[r2SCAN] CaGa2O4 [P21/c], at 300 K: κL ∥ a (within one 100 nm grain) = 1.6 W/mK, lattice thermal conductivity along the b axis within a single 100 nm grain = 1.8 W/mK, lattice thermal conductivity along the c axis within a single 100 nm grain = 2.0 W/mK
[r2SCAN + spin-orbit coupling] platinum nickel germanide (Pt2NiGe) [Fmmm], CB electrons (remark: The undoped crystal's own electrons and holes change the coefficient by 10 μV/K or more up to 10²¹ per cm³ at 300 K, up to 10²¹ at 600 K and up to 10²¹ at 900 K, and the second set's often at heavier doping and lower temperature too. Those values, of which some even have their sign reversed, hang on the overlap, and on giving electrons and holes the same relaxation time. HSE06 gives these bands no gap): Seebeck coefficient α for a doping density of 1e+18/cm³ at 900 K = -9 μV K⁻¹, Seebeck coefficient α for a doping density of 1e+19/cm³ at 900 K = -9 μV K⁻¹, Seebeck coefficient α for a doping density of 1e+20/cm³ at 900 K = -12 μV K⁻¹, Seebeck coefficient α for a doping density of 1e+21/cm³ at 900 K = -44 μV K⁻¹
[r2SCAN] zinc iridium sulfide (ZnIr2S4) [Fd-3m], 300 K: median free path of the heat carriers = 200 nm, median vg (heat carriers) = 2.7 km s⁻¹, median phonon lifetime (heat-carrying modes) = 76 ps
[r2SCAN+U] LiFeSi2O6 clinopyroxene [P21/c], 300 K: frequency at 50% cumulative lattice thermal conductivity = 85 1/cm, frequency at 90% cumulative lattice thermal conductivity = 273 1/cm
[r2SCAN+rVV10] barium zinc manganese telluride (BaZnMnTe3) [Cmcm]: r.m.s. amplitude of vibration of manganese parallel to the a axis at 298 K = 0.131 Å, square root of the b-axis mean-square displacement of Mn at 298 K = 0.154 Å, rms vibrational amplitude of manganese in the c direction at 298 K = 0.135 Å, r.m.s. amplitude of vibration of tellurium parallel to the a axis at 298 K = 0.114 Å, square root of the b-axis mean-square displacement of Te at 298 K = 0.119 Å, rms vibrational amplitude of tellurium in the c direction at 298 K = 0.115 Å
[r2SCAN+rVV10 and HSE06] Fe(H2PO2)3 [R-3]: vibrational frequency with the highest IR intensity = 1050 1/cm, intensity of the strongest IR band = 2141 km/mol, total IR intensity = 8649 km/mol, highest longitudinal-optic (LO) polar mode frequency = 2508 1/cm
[r2SCAN + spin-orbit coupling] calcium silver fluoride (CaAg2F8) [I422], valence-band holes: (S²σ/τ)_max at T = 300 K = 15 ×10¹⁰ W/(m K² s), (S²σ/τ)_max at T = 600 K = 27 ×10¹⁰ W/(m K² s), (S²σ/τ)_max at T = 900 K = 29 ×10¹⁰ W/(m K² s)
[r2SCAN and HSE06] YCu2O4 [I41/a]: vibrational frequency with the highest IR intensity = 499 1/cm, intensity of the strongest IR band = 1060 km/mol, total IR intensity = 3423 km/mol, highest longitudinal-optic (LO) polar mode frequency = 648 1/cm
[r2SCAN+U and HSE06] mikasaite (Fe2(SO4)3): εs = 9.2
[r2SCAN + spin-orbit coupling] Cu2ZnSiSe3S [Cm] (remark: The undoped crystal's own electrons and holes change the coefficient by 10 μV/K or more up to 10¹⁸ per cm³ at 900 K, and the second set's often at heavier doping and lower temperature too. Those values hang on the gap, and on giving electrons and holes the same relaxation time. r2SCAN usually makes a gap too narrow. HSE06 gives these bands a gap of 1.75 eV): σ/τ (undoped, best-conducting axis, 600 K) = 0.00033 ×10¹⁸ per Ω m s, σ/τ (undoped, best-conducting axis, 900 K) = 0.017 ×10¹⁸ per Ω m s, intrinsic conductivity per relaxation time σ/τ at 600 K along the second most conductive axis = 0.00030 ×10¹⁸ per Ω m s, intrinsic conductivity per relaxation time σ/τ at 900 K along the second most conductive axis = 0.016 ×10¹⁸ per Ω m s, relaxation-time-normalized conductivity at 600 K (undoped, third-highest principal value) = 0.00027 ×10¹⁸ per Ω m s, relaxation-time-normalized conductivity at 900 K (undoped, third-highest principal value) = 0.013 ×10¹⁸ per Ω m s
[r2SCAN] potassium sodium aluminum hydride (K2NaAlH6) [Fm-3m], 300 K: frequency at 50% cumulative lattice thermal conductivity = 81 1/cm, frequency at 90% cumulative lattice thermal conductivity = 185 1/cm
[r2SCAN+U and HSE06] BiCrAsO6 [C2] (remark: signs depend on the cell's orientation): piezoelectric stress coefficient e34 = 1.34 C m⁻², piezoelectric stress coefficient e36 = 0.50 C m⁻²